Calculated properties

[HSE06] WMo₃Se₈ [Imm2], neutral V_Se (site 2 of 4), 24-atom cell, μi = μi(pure element) (remark: doubtful: it includes the strain energy of another functional's geometry): formation energy = 3.16 eV
[mTASK] RaGa₂Br₆ [R3], 2D form, number of layers: 4: theoretical smallest direct gap = 4.470 eV